{"compound": "Pb3ZnSSe3", "space_group": "Amm2", "method": "r2SCAN", "maximum zone-centre vibrational frequency of the computational cell [cm⁻¹]": 231.0}